Calculated properties

cubic SnTl2Cl6 (Fm-3m, #225)
functional: WC
calculated smallest direct gap: 2.283 eV

monoclinic Sn2Cd2Sb3P (C2, #5)
functional: HISS
calculated smallest direct gap: 0.619 eV

monoclinic Al3Y2LaO9 (Cm, #8)
functional: DFT (PBEsol)
calculated smallest direct gap: 2.307 eV

monoclinic Bi4Te4SeS (P2/m, #10), uniaxial strain ∥ [010]: -0.75%
functional: HSE06+D3
calculated smallest direct gap: 0.750 eV
energy relative to the unstrained cell: 0.370 meV/atom
uniaxial stress, positive in tension: -0.480 GPa

monoclinic CdMgCa2Sr2P4 (Cm, #8), uniaxial strain ∥ [100]: +2%
functional: evGW0@PBEsol
calculated smallest direct gap: 2.016 eV

trigonal Hf6N6TeS2 (P-31m, #162)
functional: HSE06 hybrid DFT
calculated smallest direct gap: 1.431 eV
shear modulus (Hill average): 85.80 GPa
Young's modulus (Hill average): 219.8 GPa
elastic constant C11: 289.9 GPa
elastic constant C12: 139.9 GPa
elastic constant C13: 93.71 GPa

Cs2SnClBr5 (I4mm)
functional: vdW-DF-cx
calculated smallest direct gap: 0.970 eV

monoclinic PtHf2Se3Te3 (Cm, #8), uniaxial strain ∥ [100]: +1.6%
functional: HSE06+D3
calculated smallest direct gap: 0.908 eV
energy relative to the unstrained cell: 0.283 meV/atom
uniaxial stress, positive in tension: 0.270 GPa

rhombohedral Sc2PAlO6 (R3, #146)
functional: HSE06 hybrid DFT
calculated smallest direct gap: 4.348 eV

tetragonal PbSnCdBeP4 (I-4, #82)
functional: HSE06 hybrid DFT
calculated smallest direct gap: 0.852 eV

orthorhombic GeH4 (P2_12_12_1, #19)
functional: r²SCAN+rVV10
calculated smallest direct gap: 6.336 eV

monoclinic C14H24Pb2 (C2/m, #12)
functional: M05-2X
calculated smallest direct gap: 8.167 eV